DFT results

| Formula | Space group | System | Theory | Remark | Result | measured |
|---|---|---|---|---|---|---|
| AgNCO | P21/m | Sb_O center, 1 out of 8 | DFT-LDA | doubtful: differences from other cells or methods may come from unequal k-meshes, smearings or other settings | maximum spin magnetic moment on a single atom 0.419 Bohr magnetons | - |
| Zn2CdMg2Se5 | R3m | - | SevenNet-0 (machine-learned potential) | - | ΔH_f -0.90 eV/atom | - |
| CsSrBiBr6 | P312 | (11-20) surface, 15.3 Å film | HSE06 hybrid DFT | - | calculated direct gap E_g,dir 3.930 eV | - |
| Sn2InCu | P4/mmm | neutral Va_In center, pure-element reservoirs, 32-atom supercell | HSE06 hybrid DFT | doubtful: it includes the strain energy of another functional's geometry | E_f 0.12 eV | - |
| T′-phase lanthanum cuprate | - | Li_Cu center, 1 out of 5 | r²SCAN+SOC | doubtful: the average over energy may be far from the value at the Fermi level itself, and can even change the other way | N(E) within ~0.4 eV of E_F 0.228 states/eV per atom | - |
| MgCo6GaC2 | Fm-3m | neutral Ga vacancy, 40-atom cell | HSE06 hybrid DFT | - | N(E) within ~0.4 eV of E_F 0.275 states/eV per atom; DOS spin polarization near E_F -1.70 %; M_tot per cell 33.07 Bohr magnetons; maximum spin magnetic moment on a single atom 1.673 Bohr magnetons | - |
| Al4GaInP6 | P1 | - | DFT-LDA | doubtful | conduction-band effective mass 0.33 m_0 | - |
| niobium monosulfide | P-3m1 | - | GFN1-xTB (tight binding) | - | N(E) within ~0.4 eV of E_F 1.749 states/eV per atom | - |
| VZr3Te8 | R-3m | As_Te center (next to 1 V and 2 Zr), 1 out of 16 | rVV10 | - | N(E) within ~0.4 eV of E_F 0.479 states/eV per atom; DOS spin polarization near E_F 32.04 %; M_tot per cell 1.952 Bohr magnetons; maximum spin magnetic moment on a single atom 1.646 Bohr magnetons | - |
| RhFeBaP2 | I-4m2 | neutral Va_Ba center, pure-element reservoirs, 25-atom supercell | r2SCAN meta-GGA | - | E_f 2.64 eV | - |
| Ag2CuInSe4 | I-42m | (100) surface, 10.7 Å film | r²SCAN+SOC | - | calculated band gap 0.00 eV | - |
| Ruddlesden–Popper Mn2Ca3O7 | Cmc21 | Al_Mn center, doped with 25% aluminum | r2SCAN meta-GGA | not the ground state | b-axis length 5.237 Å; unit-cell parameter c 5.229 Å; average distance from the impurity site to the 6 nearest atoms 1.883 Å; per-atom volume change ΔV/V_0 -0.735 % | - |
| hexagonal InNi3 | - | Pt_Ni center, 1 out of 18 | vdW-DF-C09 | doubtful: it includes the strain energy of another functional's geometry | energy of substitution -0.38 eV | - |
| TiIr2In | P4/mmm | - | r²SCAN+D3(BJ) | - | N(E) within ~0.4 eV of E_F 0.388 states/eV per atom | - |
| Co2Fe8Si(100) surface | C2/m | t_film = 13.7 Å | HISS | - | vacuum work function 4.11 eV | - |
| TiIrO4 | - | (110) film, about 9 Å thick ({100} on the underlying tetragonal axes) | HSE12s | doubtful | calculated direct gap E_g,dir 0.350 eV | - |
| NbTaSi | - | slab model of the (110) surface, ~9 Å thick ({112} of the parent tetragonal lattice), outermost Ta replaced by W | AM05 | - | N(E) within ~0.2 eV of E_F 0.765 states/eV per atom | - |
| TiAu | - | (100) film, about 14 Å thick, with Cu for the outermost Au | r2SCAN meta-GGA | - | total magnetic moment per atom 0.65 μ_B/atom | - |
| Al2GaInSb4 | P-42m | Sn_In center, 1 out of 6 | GGA-PBEsol | - | N(E) within ~0.4 eV of E_F 0.415 states/eV per atom | - |
| Ni2PdSi4 | R-3m | - | r2SCAN meta-GGA | - | cell parameter a 3.671 Å; unit-cell parameter c 24.41 Å; crystallographic density D_x 5.878 g/cc; average distance from each atom to its closest neighbor 2.326 Å; separation of the closest pair of atoms 2.266 Å | - |
| Pd6Y2B(0001) surface | R-3m | t_film = 4.6 Å | HSE12s | doubtful: it includes the strain energy of another functional's geometry | surface energy 1.22 J/m2 | - |
| GaBAsSb | Pmm2 | neutral Va_As center, supercell of 32 atoms | HSE06 hybrid DFT | doubtful: a label or description may not fit the structure that was computed | N(E) within ~0.4 eV of E_F 0.100 states/eV per atom | - |
| CrIrPt2 | P4/mmm | neutral Ir vacancy, 32-atom cell, from the pure elements | MACE-MPA-0 (machine-learned potential) | - | E_f 1.24 eV | - |
| wadsleyite (Mg2SiO4) | Imma | - | HSE06 hybrid DFT | - | ΔH_f -2.89 eV/atom | formation enthalpy = -2139 kJ/mol (wadsleyite, 298 K) |